{"formula": "amorphous InGaZnO4 of low density (5.53 g/cm³)", "case": "In atom (neighbours O at 2.06, 2.09, 2.30, 2.35 and 2.38 Å; H at 1.92 Å; nearest metal Zn at 3.14 Å; 1.92 Å from the defect) at an O vacancy holding two H (charge +2; as one H on metal and a hydroxyl; the missing O was bonded to 2 In and 1 Zn; nearest metals In at 2.1 Å, In at 2.1 Å, Zn at 2.6 Å, Zn at 3.6 Å and Zn at 3.6 Å)", "xc": "LAK ΔSCF on r2SCAN geometries", "remark": "not checked against measurements; a learned potential made the glass; without the cell's charged background, about 0.2 eV higher per unit of positive charge", "In 3d chemical shift in binding energy, referenced to the average of all In sites in the defect-free film [eV]": 0.20}